Calculated properties

r2SCAN meta-GGA gives Ag solute at the Σ3 (112)[1-10] STGB in fcc Rh (area per solute atom of 0.71 nm²) (remark: not checked against measurements) a surface segregation energy from a substitutional site in bulk Rh, solute at its most stable site on either fracture surface (negative if bound) of -1.47 eV.